Task: estimate the LDA result for wurtzite-structure Al0.75Sc0.25N containing 2.08 at.% magnesium and 2.08 at.% silicon relative to total cations (relaxed lattice parameters and positions (zero stress), one Al34Sc12SiMgN48 SQS, no configurational averaging) (remark: the same calculation in r2SCAN+rVV10 missed its lab check).
Answer: ε∞ perpendicular to c 5.14 and εzz^∞ (z ∥ c) 5.41

Task: estimate the r²SCAN result for wurtzite Al0.75Sc0.25N with B on 2.08% of the cation sites (stress-free, one quasi-random Al35Sc12BN48 cell) (remark: the same calculation in r2SCAN+rVV10 missed its lab check).
Answer: ε∞ perpendicular to c 4.81 and εzz^∞ (z ∥ c) 5.02

Task: estimate the r²SCAN result for wurtzite AlN with Li on 2.08% of the cation sites and Si on 4.17% of the cation sites (stress-free, one quasi-random Al45Si2LiN48 cell) (remark: the same calculation in r2SCAN+rVV10 missed its lab check).
Answer: ε∞ perpendicular to c 4.19 and εzz^∞ (z ∥ c) 4.38

Q: What does r²SCAN give for La-doped wurtzite GaN with La on 8.33% of cation sites ((0001)-oriented film at -1% biaxial strain, single Ga44La4N48 special quasirandom structure) (remark: the same calculation in r2SCAN+rVV10 missed its lab check)?
A: The ε∞ perpendicular to c is 5.74 and the εzz^∞ (z ∥ c) is 5.95.